Simulation summary

Compound & System & Theory & Remark & Result \\
\hline
amorphous In-Ga oxide (In:Ga = 1:5) & O atom (bonded to 1 In and 3 Ga at 1.83 to 2.62 Å), defect-free, quenched sample 5 & r2SCAN with semicore states & such values missed their lab check; a learned potential made the glass & C_Q(¹⁷O) 4.06 MHz \\
In-Ga-O in the amorphous phase (In:Ga at. ratio 3:1) & O atom (bonded to 4 In; 3.76 Å from the defect) at interstitial H (charge -1; as H on metal; nearest metals Ga at 1.6 Å, In at 2.3 Å, In at 3.0 Å, Ga at 3.4 Å and In at 3.5 Å) & LAK on r2SCAN geometries & such values missed their lab check; a learned potential made the glass; usually not the lowest form at this charge; includes a lasting rearrangement of the glass & C_Q(¹⁷O) -2.74 MHz \\
In-Zn-O in the amorphous phase (In:Zn at. ratio 5:1) & O atom (bonded to 4 In; 3.76 Å from the defect) at an O vacancy (charge +2; the missing O was bonded to 1 In and 2 Zn; nearest metals Zn at 2.0 Å, Zn at 2.1 Å, In at 2.3 Å, Zn at 3.2 Å and In at 3.6 Å) & HSE06 on r2SCAN geometries & such values missed their lab check; a learned potential made the glass & C_Q(¹⁷O) -2.21 MHz \\
amorphous In-Ga-Zn oxide (In:Ga:Zn = 10:1:1) & O atom (bonded to 4 In; 3.64 Å from the defect) at interstitial H (charge -1; as a hydroxyl; nearest metals In at 2.4 Å, In at 2.7 Å, In at 2.8 Å, Ga at 2.9 Å and In at 3.4 Å) & r2SCAN & such values missed their lab check; a learned potential made the glass; the structure isn't a minimum in HSE06; it may ionize in a larger cell; metals trap two of the electrons, and in HSE06 such forms are almost never as stable as charge +1; includes a lasting rearrangement of the glass & C_Q(¹⁷O) -3.55 MHz; quadrupolar asymmetry parameter ηQ 0.76 \\
amorphous In-Ga-Zn-O (In:Ga:Zn = 5:1:6) & O atom (bonded to 2 In and 2 Zn; 3.61 Å from the defect) at an O vacancy holding one H (charge +1; as H on metal; the missing O was bonded to 2 In and 2 Zn; nearest metals Zn at 1.7 Å, In at 2.0 Å, In at 2.6 Å, Zn at 2.8 Å and Zn at 3.0 Å) & r2SCAN & such values missed their lab check; a learned potential made the glass & C_Q(¹⁷O) 1.95 MHz; quadrupolar asymmetry parameter ηQ 0.38 \\
Ga-Zn-O in the amorphous phase (Ga:Zn at. ratio 1:1) & O atom (bonded to 4 Zn; 3.14 Å from the defect) at an O vacancy (charge 0; the missing O was bonded to 2 Ga and 2 Zn; nearest metals Ga at 1.2 Å, Ga at 1.6 Å, Zn at 2.4 Å, Zn at 2.4 Å and Zn at 3.4 Å) & r2SCAN & such values missed their lab check; a learned potential made the glass & C_Q(¹⁷O) -1.52 MHz; quadrupolar asymmetry parameter ηQ 0.13 \\
amorphous In-Ga-Zn-O (In:Ga:Zn = 1:4:1) & O atom (bonded to 1 In, 1 Ga and 1 Zn; 2.67 Å from the defect) at interstitial H (charge +1; as a hydroxyl; nearest metals Ga at 2.4 Å, Ga at 2.4 Å, Zn at 2.4 Å, Ga at 2.8 Å and Zn at 3.1 Å) & LAK on r2SCAN geometries & such values missed their lab check; a learned potential made the glass & C_Q(¹⁷O) 4.72 MHz \\
amorphous In-Zn oxide (In:Zn = 1:2) & O atom (bonded to 2 In and 1 Zn at 1.97 to 2.12 Å), defect-free, quenched sample 7 & r2SCAN with semicore states & such values missed their lab check; a learned potential made the glass & C_Q(¹⁷O) 4.65 MHz \\